{"formula": "interstitial O2 molecule in 2:1:2 amorphous In-Ga-Zn oxide (ratio In:Ga:Zn)", "case": "averaged over void-adjacent sites", "xc": "DD-PBE0", "remark": "a learned potential made the glass; not checked against measurements, and a related check on crystals missed", "transition level below conduction band (-1/-2) [eV]": 0.72}
{"formula": "one H atom captured in an O vacancy in a-InGaSnO_x (In:Ga:Sn = 4:1:1)", "case": "per-site values, averaged", "xc": "HSE06", "remark": "a learned potential made the glass; not checked against measurements; the RPA puts such levels lower in energy; some of its traps are shallow in r2SCAN, and may ionise in a larger cell; leaves out sites that trap nothing; at some sites another trap is over 1 eV lower", "transition level below conduction band (+1/-1) [eV]": -0.92, "transition level below conduction band (+1/-1, after any downhill hop at each charge) [eV]": -1.14}
{"formula": "substitutional F on the O site in amorphous In-Zn-O (In:Zn = 1:2)", "case": "at an O site with original bond lengths of 1.92, 1.99 and 2.08 Å (Zn–O) and 2.10 Å (In–O)", "xc": "HSE06 (relaxed in HSE06)", "remark": "a learned potential made the glass; not checked against measurements; one site in one model; one of its charges may have a lower form", "transition level below conduction band (+1/-1) [eV]": -1.08}
{"formula": "substitutional N on the O site in amorphous In-Ga-O (In:Ga = 1:5)", "case": "on a host O site, original nearest neighbours Ga (1.86 Å), Ga (1.89 Å) and In (2.08 Å)", "xc": "HSE06", "remark": "a learned potential made the glass; not checked against measurements, and a related check on crystals missed; the RPA puts such levels lower in energy; one site in one model; includes a lasting rearrangement of the glass", "transition level below conduction band (+1/-1) [eV]": 1.60}
{"formula": "a-InGaZnO4 with interstitial O", "case": "site whose relaxed q = 0 state is a peroxy group, bonds in Å: first O to Ga 1.88 and Zn 2.07, second O to Zn 2.00 and 2.22", "xc": "HSE06 (relaxed in HSE06)", "remark": "a learned potential made the glass; not checked against measurements, and a related check on crystals missed; one site in one model; includes a lasting rearrangement of the glass; a lower form of another sort isn't counted", "transition level below conduction band (0/-1) [eV]": 0.90, "transition level below conduction band (-1/-2) [eV]": 1.50, "transition level above valence band (0/-1) [eV]": 1.74, "transition level above valence band (-1/-2) [eV]": 1.14}
{"formula": "Pb2ZrTiO6", "sg": "R3m", "case": "Ru atom occupying a Ti lattice site (Ru_Ti)", "xc": "HSE06", "remark": "less sure for a partly filled d or f shell; a charge may not be stable; the carriers may be the host's own; the host's gap is unsure", "transition level below conduction band (-2/-4) [eV]": 0.04}
{"formula": "interstitial H in a non-crystalline In-Al-Zn mixed oxide (In:Al:Zn = 3:1:2 by moles of metal)", "case": "per-site values, averaged", "xc": "DD-PBE0", "remark": "a learned potential made the glass; not checked against measurements; some of its traps are shallow in r2SCAN, and may ionise in a larger cell", "transition level below conduction band (+1/-1) [eV]": -0.24, "transition level below conduction band (+1/-1, after any downhill hop at each charge) [eV]": -0.25}
{"formula": "α-AlF3", "case": "Ni interstitial defect (Ni_i)", "xc": "DD-RSH-CAM", "remark": "a lower state may be missing; less sure for a partly filled d or f shell; the host's gap may be too wide; this method missed its lab check", "transition level below conduction band (-1/-2) [eV]": 0.64}
{"formula": "fluorine substituting for oxygen in amorphous indium gallium zinc oxide (In:Ga:Zn = 3:1:1)", "case": "at an O site with original In–O bond lengths of 2.06, 2.06 and 2.17 Å", "xc": "HSE06 (relaxed in HSE06)", "remark": "a learned potential made the glass; not checked against measurements; one site in one model; one of its charges may have a lower form; it settled at another place or with other bonds; includes a lasting rearrangement of the glass", "transition level below conduction band (+1/-1) [eV]": -0.56}
{"formula": "fluorine substituting for oxygen in amorphous indium gallium zinc oxide (In:Ga:Zn = 1:4:1)", "case": "at an O site with original bond lengths of 1.82, 2.03 and 2.18 Å (Ga–O) and 2.34 Å (In–O)", "xc": "DD-PBE0", "remark": "a learned potential made the glass; not checked against measurements; one site in one model", "transition level below conduction band (+1/-1) [eV]": 0.23}
{"formula": "substitutional Cl on the O site in amorphous In-Ga-O (In:Ga = 3:1)", "case": "at an O position whose bonds to In were 2.15, 2.16, 2.17 and 2.21 Å long before the defect was created", "xc": "HISS", "remark": "a learned potential made the glass; not checked against measurements; one site in one model; one of its charges may have a lower form; includes a lasting rearrangement of the glass", "transition level below conduction band (+1/-1) [eV]": -0.93}
{"formula": "Cl on O's site in amorphous In-Ga-Zn oxide (In:Ga:Zn = 1:3:6)", "case": "at an O site originally bonded to Ga at 1.82 Å, Ga at 1.83 Å, Zn at 1.98 Å", "xc": "HSE06", "remark": "a learned potential made the glass; not checked against measurements; one site in one model; one of its charges may have a lower form; the ion has left its site, so it's more like an interstitial near a neutral vacancy; includes a lasting rearrangement of the glass", "transition level below conduction band (+1/-1) [eV]": -0.04}
{"formula": "interstitial H atom in amorphous InGaSnZnO of composition In:Ga:Sn:Zn = 2:1:1:2", "case": "independent structural model 3 with 145 atoms", "xc": "r2SCAN", "remark": "a learned potential made the glass; not checked against measurements; the RPA puts such levels lower in energy", "transition level below conduction band (+1/-1, between each charge's most stable site, counting only the hydride at -1) [eV]": -0.87, "transition level below conduction band (+1/-1, between each charge's most stable site) [eV]": -0.56}
{"formula": "interstitial O in a non-crystalline In-Ga-Zn mixed oxide (In:Ga:Zn = 2:1:3 by moles of metal)", "case": "at a site where it rests at charge 0 as a peroxide ion, with O bonded to Zn at 1.98 Å, Zn at 2.06 Å, Zn at 2.07 Å, and O bonded to Zn at 1.92 Å, In at 2.20 Å", "xc": "HSE06 (relaxed in HSE06)", "remark": "a learned potential made the glass; not checked against measurements, and a related check on crystals missed; the RPA puts such levels lower in energy; one site in one model", "transition level below conduction band (0/-2) [eV]": 0.83}
{"formula": "ferroelectric LiNbO3", "sg": "R3c", "case": "Ti interstitial defect (Ti_i)", "xc": "DD-RSH-CAM", "remark": "a lower state may be missing; less sure for a partly filled d or f shell; the guest may have taken a host atom's site; this method missed its lab check", "transition level below conduction band (+3/+2) [eV]": 0.86}
{"formula": "substitutional F on the O site in amorphous In-Zn-O (In:Zn = 1:5)", "case": "at an O position whose bonds to Zn were 1.96, 1.99, 2.01 and 2.09 Å long before the defect was created", "xc": "HISS", "remark": "a learned potential made the glass; not checked against measurements; one site in one model; one of its charges may have a lower form; includes a lasting rearrangement of the glass", "transition level below conduction band (+1/-1) [eV]": -1.02}
{"formula": "H interstitial in an amorphous In-Si mixed oxide (In:Si = 5:1 by moles of metal)", "case": "independent structural model 3 with 155 atoms", "xc": "HISS", "remark": "a learned potential made the glass; not checked against measurements", "transition level below conduction band (+1/-1, between each charge's most stable site, counting only the hydride at -1) [eV]": -0.52, "transition level below conduction band (+1/-1, between each charge's most stable site) [eV]": -0.20}
{"formula": "O2 as a molecular interstitial in an amorphous oxide with cation composition In:Zn = 1:1", "case": "at a site beside a void where it rests at charge 0 as a triplet O2 molecule, with O bonded to Zn at 2.30 Å, In at 2.46 Å, and O bonded to Zn at 2.47 Å", "xc": "r2SCAN", "remark": "a learned potential made the glass; not checked against measurements, and a related check on crystals missed; one site in one model; includes a lasting rearrangement of the glass", "transition level below conduction band (-1/-2) [eV]": 0.47}
{"formula": "H interstitial in an amorphous In-Ge mixed oxide (In:Ge = 5:1 by moles of metal)", "case": "independent structural model 5 with 155 atoms", "xc": "DD-PBE0", "remark": "a learned potential made the glass; not checked against measurements", "transition level below conduction band (+1/-1, between each charge's most stable site, counting only the hydride at -1) [eV]": -0.84, "transition level below conduction band (+1/-1, between each charge's most stable site) [eV]": -0.41}
{"formula": "substitutional N on the O site in amorphous Ga-Zn-O (Ga:Zn = 1:1)", "case": "7-site average, replaced O surrounded by 2 Ga and 1 Zn", "xc": "HSE06", "remark": "a learned potential made the glass; not checked against measurements, and a related check on crystals missed; the RPA puts such levels lower in energy", "transition level below conduction band (+1/-1) [eV]": 1.45}
{"formula": "H interstitial in an amorphous In-Hf mixed oxide (In:Hf = 5:1 by moles of metal)", "case": "independent structural model 3 with 155 atoms", "xc": "HSE06 (relaxed in HSE06)", "remark": "a learned potential made the glass; not checked against measurements; the RPA puts such levels lower in energy", "transition level below conduction band (+1/-1, between each charge's most stable site, counting only the hydride at -1) [eV]": -0.79, "transition level below conduction band (+1/-1, between each charge's most stable site) [eV]": -0.64}
{"formula": "interstitial H in amorphous In-Sn-Zn oxide (In:Sn:Zn = 3:1:2)", "case": "145-atom sample no. 5", "xc": "HSE06 (relaxed in HSE06)", "remark": "a learned potential made the glass; not checked against measurements; the RPA puts such levels lower in energy", "transition level below conduction band (+1/-1, between each charge's most stable site, counting only the hydride at -1) [eV]": -1.31, "transition level below conduction band (+1/-1, between each charge's most stable site) [eV]": -0.86}
{"formula": "H interstitial in an amorphous In-W mixed oxide (In:W = 5:1 by moles of metal)", "case": "mean across samples", "xc": "DD-PBE0", "remark": "a learned potential made the glass; not checked against measurements; single trapped electrons weren't searched, and may be lower in hybrids", "transition level below conduction band (+1/-1, between each charge's most stable site, counting only the hydride at -1) [eV]": -0.32, "transition level below conduction band (+1/-1, between each charge's most stable site) [eV]": 0.10}
{"formula": "interstitial H in amorphous In-Si oxide (In:Si = 14:1)", "case": "152-atom sample no. 2", "xc": "HSE06 (relaxed in HSE06)", "remark": "a learned potential made the glass; not checked against measurements; the RPA puts such levels lower in energy", "transition level below conduction band (+1/-1, between each charge's most stable site, counting only the hydride at -1) [eV]": -1.28, "transition level below conduction band (+1/-1, between each charge's most stable site) [eV]": -0.79}
{"formula": "F on O's site in amorphous In-Ga-Zn oxide (In:Ga:Zn = 5:1:3)", "case": "at an O site originally bonded to Zn at 1.99 Å, In at 2.08 Å, Zn at 2.12 Å, In at 2.19 Å", "xc": "HISS", "remark": "a learned potential made the glass; not checked against measurements; one site in one model; one of its charges may have a lower form; may include the glass's own relaxation", "transition level below conduction band (+1/-1) [eV]": -0.72}
{"formula": "H interstitial in an amorphous In-Mg mixed oxide (In:Mg = 5:1 by moles of metal)", "case": "independent structural model 6 with 145 atoms", "xc": "HSE06 (relaxed in HSE06)", "remark": "a learned potential made the glass; not checked against measurements; the RPA puts such levels lower in energy", "transition level below conduction band (+1/-1, between each charge's most stable site, counting only the hydride at -1) [eV]": -1.43}
{"formula": "O interstitial in an amorphous In-Ga mixed oxide (In:Ga = 1:1 by moles of metal)", "case": "site whose q = 0 relaxed structure is a peroxide, cation distances 2.00 Å (Ga) and 2.16 Å (In) for one O, 2.22, 2.34 and 2.53 Å (all In) for the other", "xc": "HSE06 (relaxed in HSE06)", "remark": "a learned potential made the glass; not checked against measurements, and a related check on crystals missed; the RPA puts such levels lower in energy; one site in one model; includes a lasting rearrangement of the glass", "transition level below conduction band (0/-2) [eV]": 1.24}
{"formula": "interstitial H in a non-crystalline In-Hf-Zn mixed oxide (In:Hf:Zn = 3:1:2 by moles of metal)", "case": "independent structural model 2 with 145 atoms", "xc": "HSE06", "remark": "a learned potential made the glass; not checked against measurements; the RPA puts such levels lower in energy", "transition level below conduction band (+1/-1, between each charge's most stable site, counting only the hydride at -1) [eV]": -0.71, "transition level below conduction band (+1/-1, between each charge's most stable site) [eV]": -0.65}
{"formula": "vacant O site in amorphous Ga–Sn oxide (Ga:Sn = 1:1)", "case": "O site with 1 Ga + 2 Sn neighbours, averaged over 5 sites", "xc": "HSE06", "remark": "a learned potential made the glass; not checked against measurements; the RPA puts such levels lower in energy; some of its traps are shallow in r2SCAN, and may ionise in a larger cell; at some sites another trap is over 1 eV lower", "transition level below conduction band (+2/0) [eV]": 0.22, "transition level below conduction band (+2/0, after any downhill hop at each charge) [eV]": 0.13, "transition level below conduction band (+2/0, with both charges kept at one site) [eV]": 0.45}
{"formula": "O interstitial in an amorphous Ga-Zn mixed oxide (Ga:Zn = 1:2 by moles of metal)", "case": "site whose charge-0 minimum is a peroxide ion, with neighbours Zn (1.96 Å), Ga (1.98 Å) for one O and Ga (1.89 Å), Zn (2.08 Å) for its partner O", "xc": "r2SCAN", "remark": "a learned potential made the glass; not checked against measurements, and a related check on crystals missed; the RPA puts such levels lower in energy; one site in one model", "transition level below conduction band (0/-2) [eV]": 1.42}